{"formula": "monoclinic ZrO2", "case": "arsenic-on-zirconium substitution (As_Zr), total spin moment of 1 μB in the -2 charge state and 0 μB in the -3 charge state", "xc": "DD-r²SCAN + one-dimensional multiphonon theory with HSE06 coupling", "remark": "one charge is never the lowest (negative U); the same atoms are lower as another defect; a lower electronic state was found; such values missed their lab check badly, and real capture can be far faster", "electron trapping cross-section at 300 K, direct multiphonon mechanism, trap charge -2 before capture [cm²]": 3.5e-18}
{"formula": "4H-SiC", "case": "ruthenium-on-silicon substitution (Ru_Si), hexagonal Si site, spin moment 1 μB in charge state +1 and 0 μB in charge state 0", "xc": "r²SCAN + one-dimensional multiphonon theory with HSE06 coupling", "remark": "such values missed their lab check badly, and real capture can be far faster", "direct NMP hole capture cross section, 300 K, charge state 0 [cm²]": 4.5e-18}
{"formula": "β-Si3N4", "sg": "P6_3/m, hexagonal", "case": "complex formed by an oxygen-on-nitrogen substitution and the nitrogen vacancy (O_N–V_N), at N sites with 3 Si neighbors (average 1.73 Å) and 3 Si neighbors (average 1.74 Å), spin moment 0 μB in the 0 charge state and 1 μB in the -1 charge state, with the 0 charge state in a metastable structure", "xc": "HISS + one-dimensional multiphonon theory with HSE06 coupling", "remark": "from an extrapolated curve; such values missed their lab check badly, and real capture can be far faster", "electron trapping cross-section at 300 K, direct multiphonon mechanism, trap charge 0 before capture [cm²]": 5.7e-20}
{"formula": "AlN (aluminum nitride)", "case": "iridium-on-aluminum substitution (Ir_Al), total spin moment of 2 μB in the 0 charge state and 3 μB in the -1 charge state", "xc": "HSE06 + one-dimensional multiphonon theory", "remark": "from an extrapolated curve; other routes probably dominate; such values missed their lab check badly, and real capture can be far faster", "direct NMP hole capture cross section, 300 K, charge state -1 [cm²]": 2.1e-24, "direct NMP hole capture cross section, 450 K, charge state -1 [cm²]": 3.2e-23, "Cp (300 K, direct multiphonon capture, defect charge q = -1 before capture) [cm³/s]": 1.9e-17, "activation energy of the hole capture cross section near 300 K for charge state -1 [eV]": 0.14}